Calculations on the removal of one surface atom as SiCl4(g) on 4H-SiC(000-1):H (1 ML H on the top C layer) after substitution of 9.2 H nm⁻² by Cl (0.98 nm² cell) with HSE06//r2SCAN+rVV10 (remark: not checked against measurements; a rebuilt layer, which a real surface needn't reach; an upper bound; on the hexagonally stacked one of this polytype's two terraces) yield a removal energy (at the easiest site found, with any ligands taken from the surface) of 6.48 eV.

Calculations on the removal of one surface atom as GeCl4(g) on Cl-terminated Ge(111) (one Cl per top Ge atom) with 6.4 Cl per nm² additionally adsorbed (1.25 nm² cell) with rev-vdW-DF2//r2SCAN+rVV10 (remark: not checked against measurements; a rebuilt layer, which a real surface needn't reach; an upper bound) yield a removal energy (at the easiest site found, with any ligands taken from the surface) of 0.83 eV.